Relaxed structures from a DFT study of the aqueous cleavage of the Si-Cl bond of Si(OSiH3)(OH)2-Cl (a cluster model of SiO2 with leftover Cl) by HF2⁻; 3 further explicit waters

They can include metastable forms and fragments. Learned potentials proposed many of the starting structures.

The products' complex (1 Cl, 2 F, 12 H, 6 O and 2 Si atoms, charge -1, singlet), relaxed in B3LYP-D4 in a continuum of water:
23
pbc="F F F"
O 0.02 1.517 -0.296
Si -0.726 0.713 -1.498
O -1.975 -0.185 -1.014
O 0.389 -0.104 -2.324
Si 1.972 -0.435 -2.652
Cl 1.294 -2.808 0.237
F -1.372 1.776 -2.523
F -0.445 -0.073 2.966
O -1.372 2.238 1.827
O 1.413 -0.057 1.509
O -1.561 -1.797 1.031
H -0.544 1.869 0.457
H -1.848 -0.808 -0.234
H 2.814 -0.157 -1.468
H 2.085 -1.85 -3.063
H 2.402 0.438 -3.773
H 0.446 -0.077 2.316
H -2.332 2.234 1.691
H -1.182 1.43 2.353
H 1.452 -0.965 1.087
H 1.1 0.544 0.791
H -0.698 -2.217 0.789
H -1.333 -1.224 1.791
